[PBEsol ΔSCF on r²SCAN geometries] cubic Y2O3 in Ia-3, Al on Y's site next to F on O's site, charge +1, on the Y site with 6 O at 2.25 to 2.33 Å, atom: Y with 5 O at 2.21 to 2.41 Å and 1 F at 2.31 Å, 2.3 Å from the defect (remark: such values missed their lab check, which had only other elements): core-level Y 3d binding-energy shift (relative to the same site in the perfect crystal) = 0.65 eV, core-level Y 3d binding-energy shift (relative to the mean over Y's sites in the perfect crystal) = 0.72 eV